crystal & symmetry & system & theory & result \\
\hline
Mg$_4$SeTe$_3$(11$\bar{2}$0) slab & R3m, no. 160 & 11.2 Å film & MS0 & conduction band minimum below the vacuum level 2.99 eV \\
KReCl5F & I4mm & - & DFT (r2SCAN) & E$_{form}$ -1.34 eV per atom \\
MnAl$_2$Si & P6$_3$/mmc, no. 194 & - & DFT (r2SCAN) & D(E) averaged from about 0.4 eV below to about 0.4 eV above E$_F$ 0.447 states/eV per atom \\
HfSnS$_4$ & P2$_1$/m, no. 11 & 2D sheet, 1 layer & HSE12 & calculated lowest direct bandgap 2.822 eV \\